First-principles data

Hf3Al (space group Pm-3n) by HISS => calculated bandgap 0.00 eV
CsNaZnS2 (space group C2/c), +3% uniaxial strain along [100], other dimensions held by DFT-HSE06 => calculated bandgap 3.45 eV
SnBi2ZrO6 (space group R3), +4.5% shear strain between [0001] and [1-100] by DFT-HSE06 => calculated bandgap 2.60 eV
CS2 (space group Pnma) by r2SCAN+D4+SOC => calculated bandgap 3.46 eV
Ni7Ge (space group P-6m2) by DFT-PBEsol => calculated bandgap 0.00 eV
WTe3 (space group Cmcm) by rVV10 => calculated bandgap 0.00 eV
GaAlAs2 (space group P3m1) by evGW0@r2SCAN => calculated bandgap 1.84 eV
VTaMnGe (space group F-43m) by PBEsol+SOC => calculated bandgap 0.00 eV
B2AsSb (space group Aem2) by BEEF-vdW => calculated bandgap 0.92 eV
BaCuMnSe3 (space group P21/m) by PBEsol+DMFT => calculated bandgap 0.00 eV
LiHTe (space group Pmc21), +0.75% biaxial strain in the (100) plane by HSE06@PBE => calculated bandgap 2.72 eV
Mg2PdAl (space group P4/mmm), -3.6% uniaxial strain along [100], other dimensions held by DFT-PBEsol => calculated bandgap 0.00 eV